DFT results

Within PBEsol, ZrTi3N2 (space group Amm2) is found to have a N(E) within ~0.2 eV of E$_{F}$ of 0.496 states/eV per atom, a G$_{Hill}$ of 118.5 GPa, a VRH-averaged elastic modulus E of 298.8 GPa, a free-carrier plasma energy averaged over all directions of 3.656 eV, a direction-averaged resistivity scaling figure of merit (ρ$_{0λ}$) of 13.80 10⁻¹⁶ Ω m² and a ν$_{VRH}$ of 0.261.
Nb$_{2}$AlC MAX phase (at 4 gigapascals) was studied in PBEsol, where its N(E) within ~0.2 eV of E$_{F}$ equals 0.383 states/eV per atom.
tetragonal Sc$_{2}$BSi$_{2}$ (space group I4/mmm, no. 139) was studied in r²SCAN, where its N(E) within ~0.2 eV of E$_{F}$ equals 0.472 states/eV per atom.
Within PBEsol, IrAg (space group P-6m2) (on the lattice of IrCu) is found to have a N(E) within ~0.2 eV of E$_{F}$ of 1.171 states/eV per atom, an average band velocity magnitude at E$_{F}$ of 3.268 10⁵ m/s, a free-carrier plasma energy averaged over all directions of 6.749 eV, an intraband plasma frequency ω$_{p}$ (E ∥ ab) of 7.131 eV, a c-axis Drude plasma frequency of 5.913 eV and a direction-averaged resistivity scaling figure of merit (ρ$_{0λ}$) of 5.953 10⁻¹⁶ Ω m².
α-Sn (space group Fd-3m) (+2.25% biaxial strain in the (110) plane) was studied in PW91, where its N(E) within ~0.2 eV of E$_{F}$ equals 0.106 states/eV per atom, its elastic strain energy equals 8.028 meV per atom and its mean in-plane stress (negative in compression) equals 1.540 GPa.
Within LDA, epsilon-TiH$_{2}$ (+3.38% shear deformation between [001] and [110]) is found to have a N(E) within ~0.2 eV of E$_{F}$ of 0.378 states/eV per atom, an average band velocity magnitude at E$_{F}$ of 2.434 10⁵ m/s, a free-carrier plasma energy averaged over all directions of 3.196 eV, a direction-averaged resistivity scaling figure of merit (ρ$_{0λ}$) of 14.70 10⁻¹⁶ Ω m², an elastic strain energy of 0.297 meV per atom and a stress in shear of 0.771 GPa.
BP (space group P63/mmc) was studied in WC, where its N(E) within ~0.2 eV of E$_{F}$ equals 0.269 states/eV per atom and its average band velocity magnitude at E$_{F}$ equals 10.49 10⁵ m/s.
hexagonal NaCu$_{2}$ (space group P6/mmm, no. 191) was studied in r²SCAN, where its N(E) within ~0.2 eV of E$_{F}$ equals 0.262 states/eV per atom, its average band velocity magnitude at E$_{F}$ equals 10.37 10⁵ m/s, its G$_{Hill}$ equals 15.85 GPa, its VRH-averaged elastic modulus E equals 41.13 GPa, its elastic constant C$_{11}$ equals 92.13 GPa and its elastic constant C$_{12}$ equals 54.34 GPa.
Within LDA, cubic Ta$_{3}$InC (space group Pm$\bar{3}$m, no. 221) is found to have a N(E) within ~0.2 eV of E$_{F}$ of 1.323 states/eV per atom, a G$_{Hill}$ of 20.85 GPa, a VRH-averaged elastic modulus E of 60.67 GPa, an elastic constant C$_{11}$ of 257.8 GPa, an elastic constant C$_{12}$ of 207.0 GPa and an elastic constant C$_{44}$ of 18.27 GPa.
Within LAK, AlWCN (space group P3m1) is found to have a N(E) within ~0.2 eV of E$_{F}$ of 0.232 states/eV per atom and an average band velocity magnitude at E$_{F}$ of 4.102 10⁵ m/s.
Within r²SCAN, L12 ScAl3 (space group Pm-3m) (+2.4% biaxial strain in the (111) plane, other dimensions held) is found to have a N(E) within ~0.2 eV of E$_{F}$ of 0.326 states/eV per atom, an average band velocity magnitude at E$_{F}$ of 7.291 10⁵ m/s, a free-carrier plasma energy averaged over all directions of 5.785 eV, an intraband plasma frequency ω$_{p}$ (E ∥ ab) of 5.780 eV, a c-axis Drude plasma frequency of 5.795 eV and a direction-averaged resistivity scaling figure of merit (ρ$_{0λ}$) of 13.49 10⁻¹⁶ Ω m².
Within r²SCAN, tetragonal TiHfC$_{2}$ (space group I4$_{1}$/amd, no. 141) is found to have a N(E) within ~0.2 eV of E$_{F}$ of 0.126 states/eV per atom, a G$_{Hill}$ of 186.0 GPa, a VRH-averaged elastic modulus E of 446.5 GPa, an elastic constant C$_{11}$ of 508.4 GPa, an elastic constant C$_{12}$ of 113.5 GPa and an elastic constant C$_{13}$ of 120.0 GPa.
As measured, MoB2 (phase not stated) has a Young's modulus of 569 GPa. Within PBEsol, α-MoB2 (space group P6/mmm) is found to have a N(E) within ~0.2 eV of E$_{F}$ of 0.483 states/eV per atom, an average band velocity magnitude at E$_{F}$ of 6.579 10⁵ m/s, a G$_{Hill}$ of 176.7 GPa, a VRH-averaged elastic modulus E of 447.8 GPa, an elastic constant C$_{11}$ of 620.8 GPa and an elastic constant C$_{12}$ of 142.7 GPa.
Within PBE, VZrC2 (space group R-3m) is found to have a N(E) within ~0.2 eV of E$_{F}$ of 0.458 states/eV per atom and an average band velocity magnitude at E$_{F}$ of 3.916 10⁵ m/s.
Within LDA, cubic ScAg$_{2}$Al (space group Fm$\bar{3}$m, no. 225) is found to have a N(E) within ~0.2 eV of E$_{F}$ of 0.391 states/eV per atom and an average band velocity magnitude at E$_{F}$ of 6.093 10⁵ m/s.
Within LDA, tetragonal TiAg$_{2}$Al (space group P4mm, no. 99) (lattice fixed to that of TiCu$_{2}$Al) is found to have a N(E) within ~0.2 eV of E$_{F}$ of 0.544 states/eV per atom and an average band velocity magnitude at E$_{F}$ of 4.435 10⁵ m/s.
potarite (PdHg) (space group P4/mmm) was studied in r²SCAN, where its N(E) within ~0.2 eV of E$_{F}$ equals 0.256 states/eV per atom, its average band velocity magnitude at E$_{F}$ equals 10.43 10⁵ m/s, its G$_{Hill}$ equals 32.79 GPa, its VRH-averaged elastic modulus E equals 90.73 GPa, its elastic constant C$_{11}$ equals 168.6 GPa and its elastic constant C$_{12}$ equals 99.63 GPa.
Within WC, NbZrN2 (space group P-6m2) is found to have a N(E) within ~0.2 eV of E$_{F}$ of 0.379 states/eV per atom.
WTaN2 (space group P3m1) was studied in r²SCAN+rVV10+SOC, where its N(E) within ~0.2 eV of E$_{F}$ equals 0.733 states/eV per atom and its average band velocity magnitude at E$_{F}$ equals 2.649 10⁵ m/s.
rock-salt ScN (space group Fm-3m) (-3.6% biaxial strain in the (001) plane, other dimensions held) was studied in AM05, where its N(E) within ~0.2 eV of E$_{F}$ equals 0.040 states/eV per atom, its elastic strain energy equals 55.26 meV per atom and its mean in-plane stress (negative in compression) equals -23.96 GPa.
Within rev-vdW-DF2, D022 TaAl3 (space group I4/mmm) (at 9 GPa) is found to have a N(E) within ~0.2 eV of E$_{F}$ of 0.139 states/eV per atom.
In the lab, unstrained Na (bcc, Im-3m) shows a plasma energy of 5.71 eV (optical). Within rVV10, body-centered cubic Na ((110) plane strained biaxially by +0.5%) is found to have a N(E) within ~0.2 eV of E$_{F}$ of 0.443 states/eV per atom, an average band velocity magnitude at E$_{F}$ of 10.90 10⁵ m/s, a free-carrier plasma energy averaged over all directions of 6.154 eV and a direction-averaged resistivity scaling figure of merit (ρ$_{0λ}$) of 13.64 10⁻¹⁶ Ω m².
trigonal ZrWC (space group P3m1, no. 156) was studied in WC, where its N(E) within ~0.2 eV of E$_{F}$ equals 0.562 states/eV per atom and its average band velocity magnitude at E$_{F}$ equals 2.112 10⁵ m/s.
Within r²SCAN, α-Pt$_{2}$Si is found to have a N(E) within ~0.2 eV of E$_{F}$ of 0.236 states/eV per atom and an average band velocity magnitude at E$_{F}$ of 11.19 10⁵ m/s.